H2S/MgO(100), clean surface, coverage 0.71 per nm², intact | r²SCAN+rVV10 (remark: at best metastable, as a reacted form is lower in r2SCAN+rVV10) | shortest adsorbate–surface S–Mg distance: 2.85 Å | length of the shortest S-H···O H-bond, measured from the adsorbate H atom to the acceptor: 1.72 Å | largest change in S-H bond length on adsorption: 0.070 Å